## Ca-La-Rh-Pd compound CaLaRhPd (space group No. 5)
PET-OMat-S (machine-learned potential) results
volume: 24 Å³/atom

## Ta-Pd-Pt compound Ta$_4$Pd$_5$Pt (space group No. 65)
DFT (PBEsol) results
volume: 16 Å³/atom

## InAl$_5$P$_4$Sb$_2$ (space group No. 156)
rMS-RPBEl results
volume: 24 Å³/atom

## D03 Cu$_3$Al
DFT-LDA results
volume: 12 Å³/atom